Within LAK on r2SCAN geometries, an In atom (neighbours O at 2.12, 2.16, 2.16, 2.19, 2.29 and 2.39 Å; nearest metal Ga at 3.13 Å; 2.61 Å from the defect) at interstitial H (charge +1; as a hydroxyl; nearest metals In at 2.4 Å, In at 2.6 Å, In at 2.7 Å, In at 2.7 Å and Ga at 2.9 Å) in amorphous In-Ga oxide (In:Ga = 2:1) (remark: such values missed their lab check, which had only other elements; a learned potential made the glass) is found to have a ¹¹⁵In NMR quadrupolar coupling parameter C_Q of 230 MHz and a quadrupolar asymmetry parameter ηQ of 0.51.
the second transition state for Ge–Si bond cleavage by aqueous F⁻ in the SiGe cluster model Ge(SiH3)(OH)2-SiH3 (1 further explicit water, etchant at 1 mol/L, associative path; at this point: Ge-Si breaks) was studied in ωB97M-V/SMD//B3LYP-D4, where its Ge–Si(leaving group) Wiberg bond index equals 0.18, its IAO charge on the central Ge atom equals 1.31 e and its IAO partial charge of the leaving silicon atom equals -0.24 e.